First-principles data

Compound  Symmetry  Case  Theory  Remark  Result
HfS2  Pca2_1  -  AM05  -  formation energy per atom -1.40 eV/atom
Na2O  P4_2/mnm  -  MACE-MPA-0+D3(BJ) (machine-learned potential)  -  Γ-point frequency of the computational cell's topmost phonon branch 384.1 cm⁻¹
Heusler NbRu2Ga  Fm-3m  -  HISS  -  volume per atom 14.3 A^3/atom
ordered MgScMo0.5W0.5O4  C2/m  ε = +1.5% along [010], all other strain components zero  r²SCAN+D3(BJ)-ATM  not the ground state  magnetic moment 0.00 μ_B/atom
SrLaNi4  F-43m  -  PET-OMat-S (machine-learned potential)  -  formation energy per atom -0.16 eV/atom
AsSeI  P3m1  -  PBEsol+D3+SOC  -  calculated bandgap energy 0.89 eV
CaLa2Zn3  P4/mmm  -  GGA-PBEsol  -  formation energy per atom -0.26 eV/atom
AgS2  Cc  -  PET-OMat-S (machine-learned potential)  -  volume per atom 22.5 A^3/atom
LiZnNO4  I-4  -  r2SCAN meta-GGA  -  average electron effective mass 0.57 m_0
YScN2  Pmmn  ε_biax = +0.75% in the (001) plane  r2SCAN meta-GGA  without LO-TO splitting  ω_max(Γ) 585 cm⁻¹
BaLaRh2Ge2  P4mm  -  PET-OMAD-S (machine-learned potential)  -  volume per atom 24.3 A^3/atom
SrCaIr2Si2  P4mm  -  GGA-PBEsol  -  formation energy per atom -0.78 eV/atom
ordered Si0.5Sn0.125Ge0.375  P1  -  GGA-PBEsol  -  volume per atom 22.5 A^3/atom
CaZnOS  P6_3mc  -1.5% [11-20] uniaxial strain  GGA-PBEsol  -  volume per atom 16.8 A^3/atom
MgNb2O6  C2/m  -  HSE06 hybrid DFT  -  Debye temperature from elastic constants 461.1 K
MgLaScCd  F-43m  -  SevenNet-0 (machine-learned potential)  without LO-TO splitting  ω_max(Γ) 151 cm⁻¹
BaHgGa2Al  I-4m2  on the lattice of BaZnGa2Al  GGA-PBEsol  -  electronic density of states near the Fermi level (within about 0.2 eV) 0.272 states/eV per atom
Ba3B2Hf3O12  P-62m  -  SevenNet-0 (machine-learned potential)  -  Voigt–Reuss–Hill shear modulus 51.48 GPa; aggregate Young's modulus Y (VRH) 136.9 GPa; stiffness matrix element C11 227.2 GPa; stiffness matrix element C12 87.95 GPa; stiffness matrix element C13 84.23 GPa; stiffness matrix element C33 241.1 GPa
RuPtNiAl3  P4mm  -  GGA-PBEsol  -  lowest q = 0 optical phonon frequency ν_opt (minus sign if imaginary) 96.20 cm⁻¹; basal-plane resistivity due to electron-phonon scattering at 300 K 10.21 μΩ·cm; phonon-limited electrical resistivity ρc at 300 K 15.72 μΩ·cm; electron-phonon coupling constant λ 0.310; electron mean free path at 300 K 17.70 nm
HfTi2Ga  Pmmm  -  GGA-PBEsol  -  formation energy per atom -0.25 eV/atom
Ba6Sr2MgCa3  Imm2  -  r2SCAN meta-GGA  -  polycrystalline transverse sound velocity 1.448 km s⁻¹; Debye temperature from elastic constants 128.0 K
SrAgSi3  Fmm2  -  HSE06 hybrid DFT  -  calculated bandgap energy 0.00 eV
YInTe2  R-3m  -  SevenNet-l3i5 (machine-learned potential)  -  stiffness matrix element C44 12.83 GPa; Hill-averaged Poisson ratio 0.289; polycrystalline P-wave velocity 2.826 km s⁻¹; polycrystalline transverse sound velocity 1.541 km s⁻¹; Debye temperature from elastic constants 155.5 K
Ta2TiCN2  Ama2  -  SevenNet-l3i5 (machine-learned potential)  -  formation energy per atom -0.94 eV/atom
Zn3TeS2  I212121  -  GGA-PBEsol  -  lowest q = 0 optical phonon frequency ν_opt (minus sign if imaginary) 44.40 cm⁻¹
Lu2Sc4Bi3Te3  C2/m  -  GGA-PBEsol  -  volume per atom 26.1 A^3/atom
Nb3AsP2  P-6m2  -  GGA-PBEsol  -  stiffness matrix element C33 394.4 GPa; stiffness matrix element C44 192.7 GPa; directionally averaged bare plasma frequency 2.138 eV; ħω_p,ab 1.877 eV; ωp ∥ c 2.581 eV; directionally averaged resistivity–mean free path product 45.19 10⁻¹⁶ Ω m²
Au2HgSiSe4  I-42m  -  r2SCAN meta-GGA  -  volume per atom 25.5 A^3/atom
LaNiSi  Fdd2  -  optB88-vdW  -  electronic density of states near the Fermi level (within about 0.4 eV) 0.786 states/eV per atom
Cu8Co  I4/mmm  -  GGA-PBEsol  without LO-TO splitting  ω_max(Γ) 244 cm⁻¹
ordered SbSe0.5S1.5  Cm  -  r²SCAN+rVV10  -  average electron effective mass 0.28 m_0
Sc6Al2O  Fm-3m  -  SevenNet-0 (machine-learned potential)  -  Voigt–Reuss–Hill shear modulus 36.76 GPa; aggregate Young's modulus Y (VRH) 98.26 GPa; stiffness matrix element C11 128.2 GPa; stiffness matrix element C12 86.31 GPa; stiffness matrix element C44 53.55 GPa; Hill-averaged Poisson ratio 0.337